DFT results

compound	space group	case	theory	remark	result
a-Ta2O5 (4.7 OH/nm²)	-	reaction O-H* + MoCl5 → O-MoCl4* + HCl at a full inhibitor layer of ethanol (bound by EtOH + OH* → C2H5O* + H2O; 4.7 per nm²), less one molecule per cell,, 1.27 nm² of surface per supercell	HSE06-D3(BJ)//r2SCAN+rVV10	not checked against measurements; a surface atom is drawn up, over an unknown barrier; one patch of a glass that a learned potential made; the slab has a lower form; the top may be a constrained point on the way into the layer	energy of the transition state with respect to the separated reactants -0.33 eV; ETS(inhibited) − ETS(uninhibited), each at its best site 2.12 eV
a-Al2O3/ML-MoS2	-	O atom (bonded to 3 Al at 1.76 to 1.84 Å; 1.9 Å into the amorphous Al2O3 from the interface) in a stack	PBEsol ΔSCF on HSE06+D3(BJ) geometries	atoms' shifts narrowly missed their lab check; one small model of the interface	O 1s binding energy shift relative to the average inside the amorphous Al2O3 0.17 eV; O 1s binding energy shift without final-state screening, measured from the average line inside the amorphous Al2O3 0.21 eV; final-state contribution to the O 1s core-level shift relative to the mean line inside the amorphous Al2O3 -0.04 eV
amorphous In-Ga-Zn oxide (In:Ga:Zn = 1:4:1)	-	O atom (bonded to 1 In and 2 Ga at 1.87 to 2.02 Å), defect-free, quenched sample 1	HSE06 on r2SCAN geometries	such values missed their lab check; a learned potential made the glass	¹⁷O quadrupole coupling constant (C_Q) 7.30 MHz
clean AlN(10-10)	-	reaction Si (adatom) + Al (top layer) → Si (top layer) + Al (adatom) (an adatom's exchange into the top layer), 1.23 nm² cell	r2SCAN+rVV10	-	ZPE correction to the barrier -0.01 eV; difference in zero-point energy between products and reactants (products minus reactants) 0.01 eV
the reaction MoO* → Mo* + O* on Si-terminated Mo3Si(110)	-	-	optB88-vdW//rev-vdW-DF2	this method puts whole depositions too far uphill	ΔE_rxn (species adsorbed separately) 0.62 eV
silicon (Si)	-	substitutional Ir dopant, charge state +1, free-carrier scattering neglected, defect concentration 1 × 10²⁰ cm⁻³, T = 300 K, RTA	HSE06 (partly with r2SCAN force constants) + T-matrix and Boltzmann transport	the same calculation in r2SCAN missed its lab check on dopants that give free carriers; from a small supercell, whose images affect the defect strongly	frequency below which phonons contribute 50% of κL 3.4 THz; phonon mean free path ℓ at which the normalised accumulated κ is 50% 95 nm
the gas-phase dissociation W(NO) → W + NO	-	-	PBE0-D3(BJ)//ωB97X-D3(BJ)	not checked against measurements; a ground state's spin is unsure	BDE at 0 K 3.07 eV
one In atom on free-standing monolayer 1H-WSe2 with two neighbouring Se vacancies in the upper face	-	-	r2SCAN+rVV10	not checked against measurements	activation energy for passing through the sheet from above, starting from the landing site 4.61 eV; activation energy for passing through the sheet from below, starting from the landing site 3.85 eV
amorphous In-Ga-Zn-O (In:Ga:Zn = 2:3:1)	-	O atom (bonded to 1 In, 1 Ga and 2 Zn; 3.20 Å from the defect) at an O vacancy holding one H (charge -1; as H on metal; the missing O was bonded to 1 In, 2 Ga and 1 Zn; nearest metals Zn at 1.5 Å, Ga at 1.8 Å, Ga at 2.1 Å, Zn at 2.6 Å and In at 3.6 Å)	r2SCAN meta-GGA	not checked against measurements; a learned potential made the glass; metals trap two of the electrons, and in HSE06 such forms are almost never as stable as charge +1; without the cell's charged background, about 0.2 eV higher per unit of positive charge; with the core hole its sign may differ	initial-state O 1s core-level shift (CLS) from the mean O binding energy in the defect-free film 0.01 eV; initial-state ΔBE(O 1s) vs. the same atom without the defect -0.03 eV
2H-MoS2	P63/mmc	Sc on Mo's site, with the pure elements as reservoirs	HSE06 hybrid DFT	a hybrid suits this metal reservoir poorly; not checked against measurements	formation energy for EF in the middle of the band gap -0.23 eV; equilibrium charge state for a mid-gap Fermi level -1 e; formation energy in the -1 charge state with the Fermi level at the valence band maximum 0.50 eV; formation energy in the -2 charge state with the Fermi level at the valence band maximum 1.39 eV
EtOH adsorbed on 4H-SiC(0001), with one H on each top Si atom	-	intact molecule, surface coverage 1.02 nm^-2	HSE06-D3//r2SCAN+rVV10	not checked against measurements	adsorption energy (negative if bound) -0.27 eV
fcc Rh(331) with a flat, clean surface	-	primitive surface cell	r2SCAN meta-GGA	not checked against measurements	interband reflection fraction for electrons 0.41